DFT results

[r2SCAN+D3(BJ)-ATM] Si2C (I41/amd), Ge substituting for C, 1 in 10: density of states N(E) averaged over approximately EF ± 0.4 eV = 0.107 states/eV per atom
[Stillinger-Weber (force field)] ordered Cd₀.₆Zn₀.₄Te₀.₂Se₀.₈ (No. 8): Hill-averaged shear modulus GH = 27.27 GPa, polycrystalline Young's modulus (Hill) = 70.54 GPa, maximum zone-centre vibrational frequency of the computational cell = 314.0 cm^-1, alloy formation enthalpy from the Cm parent compounds Cd₃Zn₂Se₅ and Cd₃Zn₂Te₅ = 23.24 meV/atom, Poisson's ratio (Voigt–Reuss–Hill average) = 0.293, vL (polycrystal) = 4.052 km/s